monoclinic Mo2W2ReS9Te [No. 8]; r2SCAN+D3(BJ); average distance d_avg from Mo to the 4 nearest atoms 2.410 angstrom; average distance d_avg from W to the 4 nearest atoms 2.398 angstrom
CrMoC [Ima2]; r²SCAN; average distance d_avg from Mo to the 4 nearest atoms 2.242 angstrom
monoclinic MoW3O12 [No. 8]; r2SCAN+rVV10; average distance d_avg from Mo to the 4 nearest atoms 1.841 angstrom; average distance d_avg from W to the 4 nearest atoms 1.853 angstrom